clean monoclinic HfO2(001) surface, etch step CHF3(g) → CHF2 (on 1 Hf and 1 O) + F (on 2 Hf) (CHF3 breaking its C-F bond), 1.06 nm^2 surface supercell / transition-state theory on RPBE//r2SCAN+rVV10 (remark: not checked against measurements; the surface is metastable, as it has a lower form) / log10 of the reaction rate per free site (s⁻¹) from the gas at 1 Torr and 25 °C: -12.4 / log10 of the reaction rate per free site (s⁻¹) from the gas at 1 Torr and 250 °C: -6.3 / log10 of the reaction rate per free site (s⁻¹) from the gas at 1 Torr and 600 °C: -2.8